DFT results

SiOCH, modeled as methylated amorphous SiO2 with 2.8 Si-CH3 and 1.4 OH per nm², tricarbonyl(trimethylenemethane)ruthenium adsorbed on a full inhibitor layer of methanesulfonic acid (bound by MeSO3H + OH* → CH3SO3* + H2O; 0.7 per nm²), 1.45 nm² supercell, gas pressure 10 Pa
functional: transition-state theory on HSE06-D3(BJ)//r²SCAN+rVV10
remark: not checked against measurements; one patch of a glass that a learned potential made; the slab may have a lower form; with estimated vibrations
log10 of the fractional coverage of physisorbed or chemisorbed intact molecules in equilibrium with the gas at 250 °C, not counting reactions: -9.0